1. slab of Si0.5Ge0.5(100)-(2×1) with each dimer atom capped by a single H and HCl subsequently added at an areal density of 3.3 nm⁻², recoil ejection of GeH2 from the surface, 1.22 nm² cell, 0 K, one simulation of a 5.147 eV kick along the outward normal to the whole GeH2 unit, which is anchored by 2 Ge-Ge bonds and whose Ge sits 3.37 Å below the top atom: r2SCAN molecular dynamics GeH2 height at 16.19 fs relative to its initial position 0.57 Å, GeH2 height at 31.59 fs relative to its initial position 1.03 Å, GeH2 height at 53.43 fs relative to its initial position 1.51 Å, GeH2 height at 92.95 fs relative to its initial position 2.02 Å, GeH2 height at 147.29 fs relative to its initial position 2.51 Å, GeH2 height at 197.07 fs relative to its initial position 3 Å